- Sr2RhPt3Ga4 [P-4m2]: r2SCAN meta-GGA mean Bader effective charge Q_B of Sr 1.43 e, mean Bader effective charge Q_B of Rh -0.66 e, mean Bader effective charge Q_B of Pt -1.33 e, mean Bader effective charge Q_B of Ga 0.45 e
- Co3Mn4Cr [P4/mmm]: r2SCAN meta-GGA average volume of chromium atoms by Bader partitioning 12.4 Å^3, average volume of manganese atoms by Bader partitioning 11.4 Å^3, average volume of cobalt atoms by Bader partitioning 12.8 Å^3
- Sc5Si2Sb [I4/mcm]: r2SCAN meta-GGA worst-axis ρ_0λ 36.0 ×10⁻¹⁶ Ω m², current spin polarisation P 2 %
- ordered RhSn0.5Ge0.5 [Pmmn]: r2SCAN meta-GGA orbital-resolved DOS at E_F for Rh 4d (eV⁻¹ per Rh atom) 0.28, orbital-resolved DOS at E_F for Sn 5s (eV⁻¹ per Sn atom) 0.039, orbital-resolved DOS at E_F for Sn 5p (eV⁻¹ per Sn atom) 0.23, orbital-resolved DOS at E_F for Ge 4s (eV⁻¹ per Ge atom) 0.054, orbital-resolved DOS at E_F for Ge 4p (eV⁻¹ per Ge atom) 0.19
- In5Ru4La9 [I4/mmm]: r2SCAN meta-GGA R at λ = 450 nm 53 %, R at λ = 550 nm 51 %, R at λ = 633 nm 48 %, R at λ = 650 nm 48 %
- LaMg3Pd2 [C2/m]: r2SCAN meta-GGA imaginary part of the interband dielectric function at 3 eV 6.9, imaginary part of the interband dielectric function at 5 eV 4.2
- BaPt2SnBi [P21/m]: r2SCAN+rVV10 zz component of the Ba electric-field-gradient tensor in its principal axis system 3.36 ×10²¹ V/m², η_Q(Ba) 0.44, abs(C_Q) for Ba 19.2 MHz, highest zero-field quadrupole resonance frequency of the Ba nuclei 9.90 MHz, zz component of the Sn electric-field-gradient tensor in its principal axis system -8.39 ×10²¹ V/m², η_Q(Sn) 0.58
- NbPd6Au5 [Cmmm]: r2SCAN meta-GGA hyperbolic spectral bandwidth Δ(ħω) 0.00 eV, mean interband ε″ (800–2500 nm) 45
- NiAgCsCl6 [P312]: r2SCAN+U+rVV10 first-neighbor distance r(Ni–Cl) 2.40 Å, first-neighbor distance r(Ag–Cl) 2.50 Å, first-neighbor distance r(Cs–Cl) 3.41 Å
- ScAuBaSe3 [Cmcm]: r2SCAN+rVV10 electron density-of-states effective mass 1.4 m_e, electron effective density of states (Nc) at 300 K 4.1e+19 cm⁻³, energy separation between the two lowest conduction bands 0.00 eV, m_h* 0.64 m_e, effective hole mass for density of states calculations 0.82 m_e, 300 K effective density of valence-band states N_V 1.9e+19 cm⁻³
- CrAg2O4 [Fd-3m]: r2SCAN shifted to the HSE06 gap direct absorption coefficient at 589 nm 0.00 per μm, η_max of an ideal 0.5 μm thick solar cell (direct transitions only) 12.6 %
- Al12TaMg16 [R3m]: r2SCAN meta-GGA Al–Al nearest-neighbor distance 2.61 Å, first-neighbor distance r(Mg–Al) 2.79 Å, first-neighbor distance r(Mg–Ta) 2.98 Å, Mg–Mg nearest-neighbor distance 2.99 Å
- In2Ag5 [Cccm]: r2SCAN meta-GGA ΔH_f 0.0 eV per atom
- AlNb2Hf [P2_1/m]: r2SCAN meta-GGA atomic volume 19 Å^3/atom
- NiFe3 [Immm]: r2SCAN meta-GGA net spin moment 2.3 μB/atom
- Sr2In3Ge [Pmm2]: r2SCAN meta-GGA per-atom electron population of the occupied Ge(4p) states 3.3, barycentre of the filled part of the Ge 4p band referenced to the Fermi energy -2.55 eV